Within MS1, the (11-20) surface of LaRhP (P63/mmc) (8.2 Å film) (remark: doubtful: it includes the strain energy of another functional's geometry) is found to have a surface energy of 1.31 J/m2.
Within r²SCAN, a (10-10)-oriented surface of TaCo (P63/mmc, #194) (12.9 Å film) is found to have a mean distance to the nearest neighbour of 2.461 Å, a distance between the film's outermost nuclei of 11.55 Å and a shortest distance between two atoms of 2.141 Å.
Within HSE06, a neutral lanthanum vacancy (VLa) (next to 12 Cu, 1 La and 3 Zn) in La3Cu8Zn (P3m1, #156) (36-atom cell, from the pure elements) (remark: doubtful: it includes the strain energy of another functional's geometry) is found to have a formation energy of 1.34 eV.
The (10-11) surface of BaCa2Mg2Sn2 (R-3m) (4.3 Å film) was studied in MACE-MPA-0 (machine-learned potential), where its surface energy equals 0.65 J/m2.
Within PBEsol, a neutral scandium vacancy (VSc) (next to 3 S and 3 Se) in ordered ScSe0.25S0.75 (P63/mmc, #194) (48-atom cell, from the pure elements) is found to have a formation energy of 1.76 eV.
A neutral tellurium-on-selenium antisite (TeSe) (site 1 of 3) in Cd4Hg2Se3Te3 (P3m1, #156) (36-atom cell) was studied in TASK, where its calculated widest gap near the Fermi level equals 0.580 eV and its calculated gap between filled and empty levels equals 0.580 eV.
Fe substituting for Cu in 3R beta-CuCNS (R3m) (1 in 8) was studied in r²SCAN, where its net spin moment of the cell equals 3 μB and its largest spin moment on one atom equals 2.473 μB.
Within HSE12s, the (11-20) surface of Pd2NiGe4 (R-3m) (9.6 Å film) is found to have a calculated band gap of 0.00 eV.
A 2D slab of Hf2VS4Te2 (C2/m, #12) (1 layer) was studied in rVV10, where its cleavage energy equals 0.32 J/m2.
FePt3Ni4 (Immm, #71) was studied in r²SCAN+rVV10, where its net magnetic moment equals 0.96 μB/atom.
MgGe2O5 (Pbam, #55) was studied in HSE06, where its calculated band gap equals 4.78 eV.
Within HSE06+D3, a sheet of InGa5Te3Se3 (Cm) (2 layers) is found to have a mean distance to the nearest neighbour of 2.519 Å, a height between the outermost atoms of 13.06 Å and a mean spacing of the layers of 7.547 Å.